First-principles data

| crystal | space group | case | functional | remark | result |
|---|---|---|---|---|---|
| Cd3HgZn2Se6 | P3m1 | neutral Se vacancy (site 3 of 6), 36-atom cell | PBE | - | mean radial shift ⟨Δr⟩ of the defect's first neighbours (negative if inward) 0.071 Å; maximum host-atom displacement 1.681 Å |
| ordered SnS1.75Se0.25 | Pm | As incorporated on the S sublattice (As(S)) (site 7 of 7), 1 in 14 | HSE06 | - | theoretical highest occupied to lowest unoccupied eigenvalue gap 0.000 eV; highest spin moment of any atom 0.283 μB |
| FeMgB4 (11-20) surface | P6/mmm | 6.0 Å film | PBE | - | mean density of states in a window of roughly ±0.2 eV centred on EF 0.343 states/eV per atom; degree of spin polarisation around EF -18.74 %; highest spin moment of any atom 0.894 μB |
| L12 AuPd3 | - | - | PET-MAD-S 1.6 (machine-learned potential) | - | shear modulus (VRH average) 38.07 GPa; aggregate Young's modulus Y (VRH) 105.7 GPa; mixing enthalpy (reference states: Pd and Au, both in space group Fm-3m) -36.11 meV atom⁻¹; Poisson's ratio (Voigt–Reuss–Hill average) 0.388; longitudinal wave velocity of the polycrystalline aggregate 3.892 km/s; vt (polycrystal) 1.667 km/s |
| hafnium diselenide | P-3m1 | Br incorporated on the Se sublattice (Br(Se)), under -3% of biaxial strain in the (0001) plane, 1 in 18 | PBE+D3(BJ) | - | substitutional energy -0.38 eV |
| ordered InP0.5As0.5 (110) surface | I-42d | 6.4 Å film | PBE | - | ionisation energy 5.06 eV |
| InNiPdSb (100) surface | Pmn2_1 | 5.5 Å film | r2SCAN+rVV10 | - | work function Φ 4.33 eV |
| Zn8S7Se | P3m1 | Cl substituting for S (site 2 of 7), 14.3% Cl | r²SCAN | doubtful | M_tot per cell 0.225 μB; highest spin moment of any atom 0.072 μB |
| Nb2TaCN2 | P3m1 | Bi incorporated on the Nb sublattice (Bi(Nb)) (next to 6 N), 25% Bi | RPBE | - | mean density of states in a window of roughly ±0.4 eV centred on EF 0.491 states/eV per atom |
| zirconium nitride | - | (10-10)-oriented film, about 8 Å thick, with Hf for the outermost Zr | rev-vdW-DF2 | - | work function Φ 3.72 eV |
| ZrHf3CN | Amm2 | - | PBEsol | - | heat of formation -1.05 eV atom⁻¹ |
| TaTl3S2Se2 | Fmm2 | - | PBE | - | volume 31.5 Å³/atom |
| MoReS4 | Pm | - | PBE+D3(BJ) | - | heat of formation -0.71 eV atom⁻¹ |
| o-hafnia (010) surface | Pca2_1 | 10.0 Å film | PBEsol | - | ionisation energy 7.14 eV |
| GeSi3C3Sn | P3m1 | - | PET-OMat-S (machine-learned potential) | - | heat of formation 0.37 eV atom⁻¹ |
| ordered In0.5Al0.5P | Cm | - | MACE-MPA-0 (machine-learned potential) | - | heat of formation -0.41 eV atom⁻¹ |